formula	symmetry	method	net spin moment [μB per atom]
Sn2Ge7Si6	C2221	r2SCAN+rVV10	0.0